compound; space group; case; functional; remark; result
Si(111), with one H on each top Si atom; -; ordered monolayer of the alkene C13H24 (Si-H* + R-CH=CH2 → Si-CH2CH2R*, R = undec-10-enyl), 3.13 molecules per nm², 2 per cell; rev-vdW-DF2; "this kind of calculation missed its lab check; such changes were mostly too negative"; change in work function after coating, taken as the vacuum-level step with band bending neglected -0.49 eV
the aqueous cleavage of the Si-C bond of Si(OH)3-CH2F (a cluster model of a low-k film, as made or after a plasma) by F⁻; -; 3 further explicit waters, etchant at 1 mol/L, associative path; ωB97M-V/SMD//B3LYP-D4; "this method missed its lab check; the change with temperature is unreliable"; "ΔG‡ at 80 °C (maximum rise in G from the reactants or any prior minimum) 138.3 kJ/mol; lg(k/s⁻¹) per bond from Eyring theory at 80 °C and c(etchant) = 1 mol/L -7.6"
zinc-blende gallium phosphide; F-43m, #216; Ti interstitial (Ti_{i}), in the lowest-lying minimum on its diffusion path; DFT-r2SCAN; not checked against measurements; "relaxation volume in charge state +1 with the Fermi level at the valence band maximum 12.5 Å³; relaxation volume in charge state +1 with the Fermi level at the conduction band minimum 9.5 Å³"
Hf0.25Zr0.75O2 (polar orthorhombic Pca2₁) doped with Sc on 6.25% of the cation sublattice and charge-balanced by vacancies on 1.56% of O sites; -; unstressed, a single quasi-random Zr23Hf7Sc2O63 supercell, uniform P reversal in which polar and spacer layers trade places; HSE06 on r2SCAN+rVV10 geometries; not checked against measurements; energy barrier for polarization reversal 40.7 meV per formula unit